Simulation summary

SevenNet-0 (machine-learned potential) run on TlNiFeS2 (I-4m2) (remark: not the ground state) finished: lowest zone-center optical phonon frequency (negative if imaginary) = 13.45 1/cm
DFT (PBEsol) run on HgPb3SeTe3 (Amm2) finished: lowest zone-center optical phonon frequency (negative if imaginary) = 25.04 1/cm
PET-MAD-S 1.6 (machine-learned potential) run on ordered In0.4Ga0.2Al0.4As (R3m) finished: lowest zone-center optical phonon frequency (negative if imaginary) = 36.88 1/cm
r²SCAN+D3(BJ) run on beta-indium(II) selenide, 2D slab, 1L finished: lowest zone-center optical phonon frequency (negative if imaginary) = 38.17 1/cm
MACE-MPA-0 (machine-learned potential) run on ordered TiNiGe0.5Si0.5 (Pmn21) finished: lowest zone-center optical phonon frequency (negative if imaginary) = 102.5 1/cm
PET-OMat-S (machine-learned potential) run on TaTiSi2 (Immm) finished: lowest zone-center optical phonon frequency (negative if imaginary) = 51.70 1/cm
EAM (force field) run on Cu5W (P6322) finished: lowest zone-center optical phonon frequency (negative if imaginary) = -36.85 1/cm
DFT (PBEsol) run on AlB2P2As (P3m1) finished: lowest zone-center optical phonon frequency (negative if imaginary) = 74.66 1/cm
PET-OMat-S (machine-learned potential) run on AlGaInP3 (P3m1) finished: lowest zone-center optical phonon frequency (negative if imaginary) = 57.20 1/cm
MACE-MPA-0 (machine-learned potential) run on Hf3C2N (I4/mmm) finished: lowest zone-center optical phonon frequency (negative if imaginary) = 129.4 1/cm
DFT (PBE) run on LuYLa2O6 (Cm) finished: lowest zone-center optical phonon frequency (negative if imaginary) = 76.33 1/cm
DFT (PBE) run on InTiZrN (P-6m2) finished: lowest zone-center optical phonon frequency (negative if imaginary) = 62.93 1/cm